When the barium strontium gold oxide Ba₄SrAu₂O₈ (space group I4/mmm) is calculated with PBEsol+D3(BJ) (remark: doubtful: it includes the strain energy of another functional's geometry), the enthalpy of mixing ΔH_mix from the I4/mmm end members Ba₅Au₂O₈ and Sr₅Au₂O₈ is 34.78 meV per atom.